Calculated properties

r2SCAN+rVV10 gives W2Mo3Te6Cl6 (Cm) a maximum magnetic moment on an individual atom of 1.97 μB, a μ_0M of 0.00 T and an E(lowest non-FM order) − E(FM) of -90 meV per magnetic atom.

PBEsol+DMFT at 600 K, paramagnetic gives MnHfBr6 (P-31c) a largest instantaneous local magnetic moment along one axis from DMFT of 4.86 μB, a maximum persistent local magnetic moment along one axis in the paramagnetic state (DMFT) of 4.8 μB and a DMFT band gap in the paramagnetic phase of 2.8 eV.